First-principles data

Task: estimate the r²SCAN+U result for Na2InPuBr8 in P2/m.
Answer: electrons per atom (filled shells, In 5s) 0.9, band centre from the valence band top (filled shells, In 5s) -6.01 eV, electrons per atom (filled shells, In 5p) 1.4, electrons per atom (filled shells, Pu 6d) 1.8, electrons per atom (filled shells, Pu 5f) 5.3 and band centre from the valence band top (filled shells, Pu 5f) -0.52 eV

Task: estimate the HSE06 hybrid DFT result for trigonal Cs2RbNiBr6 in P-3m1.
Answer: calculated gap of one spin 3.38 eV

Task: estimate the r2SCAN meta-GGA result for tetragonal HfCo4Sn6 in I-42m.
Answer: nearest neighbours (Co–Sn) 2.48 Å and nearest neighbours (Hf–Co) 3.00 Å

Q: What does r2SCAN meta-GGA give for monoclinic PtCu6Zn2 in C2/m?
A: The resistivity times mean free path along worst axis is 13.7 ×10⁻¹⁶ Ω m².

Task: estimate the r2SCAN meta-GGA result for orthorhombic Ca3Zn9Ge2 in Immm.
Answer: field gradient Vzz (Ge) 5.81 ×10²¹ V/m², field gradient's asymmetry (Ge) 0.04, quadrupole coupling size (Ge) 27.5 MHz and highest NQR line (Ge) 4.59 MHz

Q: What does r²SCAN+rVV10 give for orthorhombic Na2PuCdSb2 in Pmc2_1?
A: The volume is 27.5 Å³/atom.

Task: estimate the HSE06 hybrid DFT result for tetragonal Rb2PtI4Br2 in I4/mmm.
Answer: calculated band gap 1.03 eV

Q: What does r²SCAN+rVV10 give for monoclinic C9H15CoNO7P2 in Cc?
A: The electrons per atom (filled shells, C 2p) is 3.0, the band centre from the valence band top (filled shells, C 2p) is -5.62 eV, the electrons per atom (filled shells, P 3p) is 1.3, the band centre from the valence band top (filled shells, P 3p) is -6.94 eV, the electrons per atom (filled shells, O 2p) is 5.0 and the band centre from the valence band top (filled shells, O 2p) is -4.96 eV.

Q: What does r2SCAN meta-GGA give for orthorhombic La5Ir2Sn2 in Cmce?
A: The plasma frequency is 2.15 eV, the rms Fermi velocity is 2.62 ×10⁵ m/s, the resistivity times mean free path is 30.9 ×10⁻¹⁶ Ω m², the lowest plasma frequency is 1.74 eV, the highest plasma frequency is 2.69 eV and the resistivity times mean free path along best axis is 21.9 ×10⁻¹⁶ Ω m².

Task: estimate the r²SCAN+U result for CsBaCr3F12 in C2/c.
Answer: distance to the next valence band of its spin 0.00 eV and distance to the valence top of the other spin 0.10 eV

Task: estimate the r2SCAN meta-GGA result for Zr3NiC in Cmcm.
Answer: permittivity at 633 nm (ε1) -4.9 and permittivity at 633 nm (ε2) 20

Task: estimate the r2SCAN meta-GGA result for orthorhombic W5Rh6Pt in Immm.
Answer: nearest neighbours (W–Rh) 2.71 Å and nearest neighbours (Rh–Pt) 2.76 Å